DFT results

- LiSi₂N₃ (space group Cmc2₁, no. 36): DFT-r2SCAN E_form -1.32 eV per atom
- CaRh₃B₂ (space group P6/mmm, no. 191): DFT-r2SCAN E_form -0.69 eV per atom
- Cd2Ti3O8 (space group C2/m): DFT-r2SCAN E_form -2.71 eV per atom
- Sr₂MnAs₂ (space group Ibam, no. 72): r2SCAN+rVV10 E_form -1.19 eV per atom
- Zr₄GaC₃ (space group P6₃/mmc, no. 194): DFT-r2SCAN E_form -0.94 eV per atom
- Hf₆Fe₅Ir (space group Cmmm, no. 65): DFT-r2SCAN E_form -0.31 eV per atom
- ordered Ga₀.₈₇₅Al₀.₁₂₅N (space group P3m1, no. 156): r2SCAN+rVV10 E_form -0.83 eV per atom
- HoY₃Fe₄Ge₈O₂₈ (space group P1, no. 1): DFT-PBEsol E_form -2.06 eV per atom
- La₅Ge₂C₂ (space group Pbam, no. 55): r2SCAN+rVV10 E_form -0.67 eV per atom
- NaPb₃₁Se₃₂ (space group Pm3̄m, no. 221): r2SCAN+rVV10 E_form -0.68 eV per atom
- Sr₂₄Nb₁₅TeO₆₄ (space group R3m, no. 160): DFT-r2SCAN E_form -3.07 eV per atom
- Nb4FeP (space group P4/mcc): DFT-r2SCAN E_form -0.36 eV per atom
- BaNb₂O₃(PO₄)₂ (space group R3̄m, no. 166): DFT-r2SCAN E_form -2.85 eV per atom
- V₆GaSn (space group Pm3̄, no. 200): DFT-r2SCAN E_form -0.18 eV per atom
- Ni₁₉Ge₁₂ (space group C2, no. 5): DFT-r2SCAN E_form -0.27 eV per atom
- Zr₂Ni₃As₃ (space group Pnma, no. 62): DFT-r2SCAN E_form -0.86 eV per atom
- MgZn₂S₃ (space group Cmc2₁, no. 36): r2SCAN+rVV10 E_form -1.19 eV per atom
- La₁₆TcO₁₆Se₃S₈ (space group Cm, no. 8): DFT-r2SCAN E_form -3.05 eV per atom
- Y₄Mo₄O₁₁ (space group Pbam, no. 55): DFT-r2SCAN E_form -2.96 eV per atom
- BaGe₂P₂ (space group P4₂mc, no. 105): DFT-r2SCAN E_form -0.63 eV per atom
- GST-427 (space group R3̄m, no. 166): r2SCAN+rVV10 E_form -0.07 eV per atom; vs measured: formation enthalpy = -134.9 kJ/mol, or -0.10755 eV/atom (layered tetradymite-like, 298 K, silver-saturated, extrapolated from 455-505 K, EMF of galvanic cells)
- double perovskite lanthanum magnesium titanate: DFT-HSE06 E_form -3.40 eV per atom
- TiZn8Ge3Si4P16 (space group I-4): r2SCANh E_form -0.38 eV per atom
- Pd8Al2Sb (space group C2/m): DFT-r2SCAN E_form -0.59 eV per atom